{"compound": "monoclinic Li3Zn2SbO6", "space_group": "C2/m", "system": "holes in the valence band", "method": "HSE06 with spin–orbit coupling", "thermopower S with 1e+18 carriers/cm³ at 300 K [μV/K]": 711, "thermopower S with 1e+19 carriers/cm³ at 300 K [μV/K]": 514, "thermopower S with 1e+20 carriers/cm³ at 300 K [μV/K]": 320, "thermopower S with 1e+21 carriers/cm³ at 300 K [μV/K]": 156}
{"compound": "Ca6Si2O", "space_group": "Fm-3m", "system": "electrons", "method": "HSE06 with spin–orbit coupling", "thermopower S with 1e+18 carriers/cm³ at 300 K [μV/K]": -368, "thermopower S with 1e+19 carriers/cm³ at 300 K [μV/K]": -182, "thermopower S with 1e+20 carriers/cm³ at 300 K [μV/K]": -57}
{"compound": "monoclinic silver isocyanate", "space_group": "P21/m", "system": "holes in the valence band", "method": "r2SCAN with spin–orbit coupling", "thermopower S with 1e+18 carriers/cm³ at 300 K [μV/K]": 657, "thermopower S with 1e+19 carriers/cm³ at 300 K [μV/K]": 459, "thermopower S with 1e+20 carriers/cm³ at 300 K [μV/K]": 264, "thermopower S with 1e+21 carriers/cm³ at 300 K [μV/K]": 95}
{"compound": "trigonal CsHgBr3", "space_group": "P3121", "system": "CB electrons", "method": "r2SCAN with spin–orbit coupling", "thermopower S with 1e+18 carriers/cm³ at 300 K [μV/K]": -408, "thermopower S with 1e+19 carriers/cm³ at 300 K [μV/K]": -216, "thermopower S with 1e+20 carriers/cm³ at 300 K [μV/K]": -69}
{"compound": "BaZnOTe", "space_group": "P63mc", "system": "holes", "method": "r2SCAN with spin–orbit coupling", "thermopower S with 1e+18 carriers/cm³ at 300 K [μV/K]": 430, "thermopower S with 1e+19 carriers/cm³ at 300 K [μV/K]": 238, "thermopower S with 1e+20 carriers/cm³ at 300 K [μV/K]": 89, "thermopower S with 1e+21 carriers/cm³ at 300 K [μV/K]": 25}
{"compound": "Al4As2O9", "space_group": "Pbam", "system": "electrons", "method": "r2SCAN with spin–orbit coupling", "thermopower S with 1e+18 carriers/cm³ at 300 K [μV/K]": -475, "thermopower S with 1e+19 carriers/cm³ at 300 K [μV/K]": -280, "thermopower S with 1e+20 carriers/cm³ at 300 K [μV/K]": -111, "thermopower S with 1e+21 carriers/cm³ at 300 K [μV/K]": -28}
{"compound": "monoclinic Hg3Se2S", "space_group": "Cc", "system": "holes in the valence band", "method": "r2SCAN with spin–orbit coupling", "remark": "The undoped crystal's own electrons and holes change the coefficient by 10 μV/K or more up to 10¹⁹ per cm³ at 300 K, up to 10²⁰ at 600 K and up to 10²⁰ at 900 K, and the second set's often at heavier doping and lower temperature too. Those values, of which some even have their sign reversed, hang on the gap, and on giving electrons and holes the same relaxation time. r2SCAN can close a real gap. HSE06 gives these bands no gap", "thermopower S with 1e+18 carriers/cm³ at 300 K [μV/K]": -41, "thermopower S with 1e+19 carriers/cm³ at 300 K [μV/K]": 86, "thermopower S with 1e+20 carriers/cm³ at 300 K [μV/K]": 142, "thermopower S with 1e+21 carriers/cm³ at 300 K [μV/K]": 51}
{"compound": "olivine-type Mg2GeS4", "system": "holes in the valence band", "method": "HSE06 with spin–orbit coupling", "thermopower S with 1e+18 carriers/cm³ at 300 K [μV/K]": 614, "thermopower S with 1e+19 carriers/cm³ at 300 K [μV/K]": 417, "thermopower S with 1e+20 carriers/cm³ at 300 K [μV/K]": 232, "thermopower S with 1e+21 carriers/cm³ at 300 K [μV/K]": 88}